(2×2)-O/Ru(0001) (0.25 ML, hcp hollow), O atom (bonded to H and C; donating an H bond to O) of intact adsorbed CF3COOH, coverage 0.99 per nm² | r2SCAN ΔSCF on r2SCAN+rVV10 geometries (remark: not checked against measurements) | ΔBE(O 1s) vs. O bonded to H and C in CF3COOH(g), bare-surface work function added: -2.88 eV | initial-state part of the O 1s shift (relative to O bonded to H and C in gaseous CF3COOH, after adding the adsorbate-free surface's work function): 0.11 eV | final-state (screening) part of the O 1s shift (relative to O bonded to H and C in gaseous CF3COOH, after adding the adsorbate-free surface's work function): -2.99 eV
Cu [Fm-3m], solute Ru on the (100) surface, unreconstructed, with the step along [011], on the vicinal (9 -1 1) surface with terraces 11.4 Å wide, one Ru per 7.6 Å of step, with Ru in place of a top-layer Cu atom at the step's foot | RPBE on rescaled PBEsol geometries (remark: relaxed with another moment than this method's) | atomic magnetic moment of ruthenium: 0.0 Bohr magnetons